Simulation summary

Task: estimate the r²SCAN result for an ordered alloy with Bi on 1 of 8 As sites in gallium arsenide (GaAs) in F-43m (neutral Ga8As7Bi supercell, space group F-43m, uniaxial tension along [111], all other stress components relaxed).
Answer: length of the most stretched Ga–As bond at 0% tensile strain 2.496 Å, length of the most stretched Ga–As bond at 1% tensile strain 2.514 Å, length of the most stretched Ga–As bond at 2.5% tensile strain 2.541 Å, length of the most stretched Ga–As bond at 5% tensile strain 2.592 Å, length of the most stretched Ga–As bond at 7.5% tensile strain 2.654 Å and length of the most stretched Ga–As bond at 10% tensile strain 2.731 Å